DFT results

Q: What does PBE give for MnFe₂ (space group No. 65)?
A: The maximum distance from Mn to its first-shell neighbors is 2.840 Å.

Q: What does PBE give for MoMn₃O₈ (space group No. 10) ((001)-plane biaxial strain: +2%)?
A: The maximum distance from Mn to its first-shell neighbors is 1.988 Å and the strain component in the direction normal to (001) is -2.074 %.

Q: What does PBEsol give for Mn₂Fe₂N (space group No. 65) (uniaxial strain ε = -2.25% along [001])?
A: The maximum distance from Mn to its first-shell neighbors is 1.928 Å and the strain averaged over the two transverse directions is 0.494 %.

Q: What does PBE give for FeMnPdNi (space group No. 47) (uniaxial strain ε = +2% along [010])?
A: The maximum distance from Mn to its first-shell neighbors is 2.703 Å and the strain averaged over the two transverse directions is -0.693 %.

Task: estimate the PBE result for MnCoF4 (space group Cmm2) (+0.8% uniaxial strain along [010]).
Answer: maximum distance from Mn to its first-shell neighbors 2.154 Å and strain averaged over the two transverse directions -0.151 %

Q: What does PBEsol give for MnPtTe₂ (space group No. 51) (uniaxial strain ε = +1% along [100])?
A: The maximum distance from Mn to its first-shell neighbors is 2.785 Å and the strain averaged over the two transverse directions is -0.238 %.

Task: estimate the PBEsol result for MnFe₇ (space group No. 65) ((010)-plane biaxial strain: +0.5%).
Answer: maximum distance from Mn to its first-shell neighbors 2.418 Å and strain component in the direction normal to (010) -0.405 %

Q: What does PBE give for AuCuMn₂Sb₂ (space group No. 8) (uniaxial strain ε = +1% along [001])?
A: The maximum distance from Mn to its first-shell neighbors is 3.284 Å and the strain averaged over the two transverse directions is -0.378 %.

Q: What does r2SCAN give for Cs₂MnTe₂ (space group No. 72)?
A: The maximum distance from Mn to its first-shell neighbors is 2.784 Å.

Task: estimate the PBEsol result for MnCoPdNi (space group No. 25) ((001)-plane biaxial strain: +4.5%).
Answer: maximum distance from Mn to its first-shell neighbors 2.754 Å and strain component in the direction normal to (001) -2.577 %

Task: estimate the PBE result for Mn3Fe2RuAs3 (space group Amm2) (-0.8% uniaxial strain along [100]).
Answer: maximum distance from Mn to its first-shell neighbors 2.880 Å and strain averaged over the two transverse directions 0.353 %

Q: What does PBE give for MnSiO₄ (space group No. 65)?
A: The maximum distance from Mn to its first-shell neighbors is 1.940 Å.

Q: What does PBEsol give for MnFe2Pd4Ni5 (space group Pmm2) (-1.2% biaxial strain in the (100) plane)?
A: The maximum distance from Mn to its first-shell neighbors is 2.758 Å and the strain component in the direction normal to (100) is 1.377 %.

Q: What does PBEsol give for MnFe₄Co₃ (space group No. 6) (uniaxial strain ε = -1% along [001])?
A: The maximum distance from Mn to its first-shell neighbors is 2.447 Å and the strain averaged over the two transverse directions is 0.224 %.

Q: What does PBEsol give for Mn2CoO3 (space group Immm)?
A: The maximum distance from Mn to its first-shell neighbors is 2.144 Å.

Q: What does PBEsol give for CrMn2Ni3P3 (space group Amm2)?
A: The maximum distance from Mn to its first-shell neighbors is 2.669 Å.